Calculations on Mg2Hf2PdCdB6 in P3m1 with DFT (r2SCAN) yield a r2SCAN square-wire resistivity ρ (w = 8 nm, T = 300 K) of 24.6 μΩ cm. With DFT (r2SCAN), we obtain for Lu6RhN4 in I4/mmm a r2SCAN square-wire resistivity ρ (w = 8 nm, T = 300 K) of 20.5 μΩ cm. Calculations on DyCo2B2 in I4/mmm with DFT (r2SCAN) yield a r2SCAN square-wire resistivity ρ (w = 8 nm, T = 300 K) of 20.8 μΩ cm. With DFT (r2SCAN), we obtain for ordered PtHg0.2Zn0.8 in P4/m a r2SCAN square-wire resistivity ρ (w = 8 nm, T = 300 K) of 15.7 μΩ cm. Calculations on Dy2RhAg in Fm-3m with DFT (r2SCAN) yield a r2SCAN square-wire resistivity ρ (w = 8 nm, T = 300 K) of 25.0 μΩ cm. With DFT (r2SCAN), we obtain for V2NH in P-3m1 a r2SCAN square-wire resistivity ρ (w = 8 nm, T = 300 K) of 23.9 μΩ cm. Calculations on NiCuBe2 in Fm-3m with DFT (r2SCAN) yield a r2SCAN square-wire resistivity ρ (w = 8 nm, T = 300 K) of 12.3 μΩ cm. Calculations on rock-salt TiC in Fm-3m with DFT (r2SCAN) yield a r2SCAN square-wire resistivity ρ (w = 8 nm, T = 300 K) of 31.8 μΩ cm.